Calculated properties

| Crystal | Symmetry | System | Method | Remark | Result |
|---|---|---|---|---|---|
| monoclinic HfO2 | P21/c | Mn on Hf's site, charge -2, spin 5/2, about C1 symmetry, nucleus: O with 3 Hf at 2.09 to 2.15 Å and 1 Mn at 2.44 Å, 2.44 Å from the atom with the most spin | DFT-HSE06 | - | isotropic ¹⁷O hyperfine coupling a -4.79 MHz; axial ¹⁷O hyperfine coupling b (A∥ = a + 2b) -1.09 MHz; quadrupole coupling eQVzz/h of ¹⁷O 1.64 MHz; field-gradient asymmetry η 0.44; net spin on the atom (in its Voronoi cell) 0.030 electrons; net s spin on the atom (in its PAW sphere) 0.003 electrons |
| monoclinic Ga2O3 | - | P_O, charge +2, spin 1/2, on the O site with 3 Ga at a mean 1.91 Å, about C1 symmetry, nucleus: O with 1 P at 1.64 Å and 2 Ga at 1.95 to 2.23 Å, 1.64 Å from the atom with the most spin | DD-PBE0 on HSE06 geometries | this charge is never the stable one | isotropic ¹⁷O hyperfine coupling a -11.8 MHz; axial ¹⁷O hyperfine coupling b (A∥ = a + 2b) -16.1 MHz; quadrupole coupling eQVzz/h of ¹⁷O -5.87 MHz; net spin on the atom (in its Voronoi cell) 0.089 electrons |
| rutile TiO2 | P42/mnm | Ga on Ti's site, charge +1, spin 1, about Cs symmetry, nucleus: O with 3 Ti at 1.92 to 2.02 Å, 2.75 Å from the atom with the most spin, mean of 4 alike | DD-PBE0 on HSE06 geometries | - | isotropic ¹⁷O hyperfine coupling a -1.58 MHz; axial ¹⁷O hyperfine coupling b (A∥ = a + 2b) -2.40 MHz; quadrupole coupling eQVzz/h of ¹⁷O 1.46 MHz; net spin on the atom (in its Voronoi cell) 0.026 electrons |
| alpha-quartz SiO2 | P3221 | F on O's site next to a vacancy of O, charge 0, spin 1/2, about C1 symmetry, nucleus: O with 2 Si at 1.61 to 1.62 Å, 3.41 Å from the atom with the most spin | DD-PBE0 on HSE06 geometries | - | isotropic ¹⁷O hyperfine coupling a -32.0 MHz; axial ¹⁷O hyperfine coupling b (A∥ = a + 2b) -2.38 MHz; quadrupole coupling eQVzz/h of ¹⁷O -5.50 MHz; net spin on the atom (in its Voronoi cell) 0.018 electrons |
| θ-Al2O3 | - | V_Al, charge +1, spin 1, on the Al site with 4 O at a mean 1.77 Å, about C1 symmetry, nucleus: O with 4 Al at 1.81 to 2.03 Å, 2.65 Å from the atom with the most spin | DFT-HSE06 | the state is in doubt | isotropic ¹⁷O hyperfine coupling a -3.21 MHz; axial ¹⁷O hyperfine coupling b (A∥ = a + 2b) -2.57 MHz; quadrupole coupling eQVzz/h of ¹⁷O -1.10 MHz; field-gradient asymmetry η 0.64; net spin on the atom (in its Voronoi cell) 0.026 electrons; net s spin on the atom (in its PAW sphere) 0.001 electrons |
| InGaZnO4 | P2/m | Hf on In's site next to a vacancy of Zn, Ga and Zn ordered in rows, charge 0, spin 1/2, on the In site with 6 O at a mean 2.19 Å, about C1 symmetry, nucleus: O with 1 Ga at 1.89 Å and 1 Zn at 1.99 Å, with the most spin | DD-PBE0 on HSE06 geometries | this charge is never the stable one | isotropic ¹⁷O hyperfine coupling a -46.6 MHz; axial ¹⁷O hyperfine coupling b (A∥ = a + 2b) -128 MHz; quadrupole coupling eQVzz/h of ¹⁷O -13.9 MHz; net spin on the atom (in its Voronoi cell) 0.859 electrons |
| monoclinic ZrO2 | P21/c, no. 14 | N_i, charge 0, spin 1/2, about C1 symmetry, nucleus: O with 4 Zr at 2.17 to 2.29 Å, 2.77 Å from the atom with the most spin | DD-PBE0 on HSE06 geometries | this charge is never the stable one | isotropic ¹⁷O hyperfine coupling a -13.9 MHz; axial ¹⁷O hyperfine coupling b (A∥ = a + 2b) -4.84 MHz; quadrupole coupling eQVzz/h of ¹⁷O -0.80 MHz; net spin on the atom (in its Voronoi cell) 0.030 electrons |
| ZnO | - | N_O-N_O complex, charge -1, spin 1/2, about Cs symmetry, nucleus: O with 4 Zn at 1.97 to 2.00 Å, 3.25 Å from the atom with the most spin, mean of 2 alike | r2SCAN on HSE06 geometries | in a test radical the isotropic part was over 25% off the all-electron value | isotropic ¹⁷O hyperfine coupling a -4.28 MHz; axial ¹⁷O hyperfine coupling b (A∥ = a + 2b) -3.02 MHz |
| c-In2O3 | - | Cu_In, charge -1, spin 1/2, on the In site with 6 O at a mean 2.19 Å, about C2 symmetry, nucleus: O with 3 In at 2.07 to 2.14 Å, 2.43 Å from the atom with the most spin, mean of 2 alike | PBEsol on HSE06 geometries | - | isotropic ¹⁷O hyperfine coupling a 11.6 MHz; axial ¹⁷O hyperfine coupling b (A∥ = a + 2b) -3.57 MHz; net spin on the atom (in its Voronoi cell) 0.015 electrons |